Calculations on orthorhombic Y₂VTe₅ (Pbcm, no. 57) with r2SCAN+rVV10 yield a density of 6.23 g/cm³, an energy above competing phases of 79 meV/atom, a cohesive energy of 4.45 eV/atom and a states at Fermi level of 0.26 per eV per atom. Calculations on rhombohedral Ti₂₄W₃₂C₃₉ (R3m, no. 160) with r2SCAN yield a density of 11.61 g/cm³, an energy above competing phases of 18 meV/atom, a cohesive energy of 7.55 eV/atom and a states at Fermi level of 0.31 per eV per atom. With r2SCAN, we obtain for triclinic Cu₂ZrO₅ (P-1, no. 2) a density of 5.83 g/cm³, an energy above competing phases of 158 meV/atom and a cohesive energy of 5.10 eV/atom. Calculations on orthorhombic LaMg₃N₃ (Pnma, no. 62) (nonmagnetic calculation) with r2SCAN yield a density of 4.17 g/cm³ and a cohesive energy of 4.31 eV/atom. With r2SCAN+rVV10, we obtain for trigonal Y₂TaTe₅ (P312, no. 149) a density of 6.35 g/cm³, an energy above competing phases of 59 meV/atom and a cohesive energy of 4.85 eV/atom. Calculations on TiMo4Ga2 (P2/m) with r2SCAN yield a density of 8.91 g/cm³, an energy above competing phases of 34 meV/atom, a cohesive energy of 4.94 eV/atom and a states at Fermi level of 0.48 per eV per atom. With r2SCAN, we obtain for tetragonal LiBe₄H₅(BH₄)₄ (I-4, no. 82) a density of 0.34 g/cm³ and a cohesive energy of 3.14 eV/atom. With r2SCAN+rVV10, we obtain for triclinic GeSb₂Se₆ (P-1, no. 2) a density of 5.17 g/cm³, an energy above competing phases of 42 meV/atom and a cohesive energy of 3.09 eV/atom. Calculations on Y2Zn2TaN5 (P21/m) with r2SCAN+rVV10 yield a density of 6.91 g/cm³, an energy above competing phases of 9 meV/atom and a cohesive energy of 5.68 eV/atom. Calculations on trigonal Rh₂Sn₆Ge (P-3m1, no. 164) with r2SCAN yield a density of 7.55 g/cm³, an energy above competing phases of 59 meV/atom, a cohesive energy of 4.03 eV/atom and a states at Fermi level of 0.37 per eV per atom. Calculations on monoclinic Ir₂B (P2₁/m, no. 11) with r2SCAN yield a density of 17.68 g/cm³, a cohesive energy of 7.02 eV/atom and a states at Fermi level of 0.443 per eV per atom. Calculations on Li3FeN2 (I-42d) with r2SCAN yield a density of 3.22 g/cm³, an energy above competing phases of 26 meV/atom and a cohesive energy of 3.70 eV/atom. Calculations on orthorhombic TaFe₃ (Cmcm, no. 63) (nonmagnetic calculation) with r2SCAN yield a density of 12.18 g/cm³, a cohesive energy of 5.01 eV/atom and a states at Fermi level of 1.972 per eV per atom. With r2SCAN+rVV10, we obtain for monoclinic Li₂CoTa₃S₇ (Pm, no. 6) a density of 6.36 g/cm³, an energy above competing phases of 39 meV/atom, a cohesive energy of 5.47 eV/atom and a states at Fermi level of 0.25 per eV per atom. Calculations on Zr3Nb2Sn2As (I4/m) with r2SCAN yield a density of 8.00 g/cm³, an energy above competing phases of 185 meV/atom, a cohesive energy of 5.46 eV/atom and a states at Fermi level of 0.72 per eV per atom. Calculations on Cu2MnHfS4 (Pm) with r2SCAN+rVV10 yield a density of 5.72 g/cm³, an energy above competing phases of 13 meV/atom and a cohesive energy of 4.87 eV/atom.